bare RuAl (110) substrate, surface Ru atom (bonded to 6 Al and 4 Ru, and to 2 Si of the adsorbate; 0.1 Å above the adsorbate-free surface's top heavy atom) beside reacted Si2Cl6 (split into Cl3Si2 (on Ru) and 3 × Cl (on Al and Ru)), coverage 1.00 per nm²
functional: RPBE ΔSCF on r²SCAN+rVV10 geometries
remark: its lab check passed, but had no case like this; other products may be lower
core-level Ru 3d5/2 binding-energy shift (relative to the substrate's own line): 0.64 eV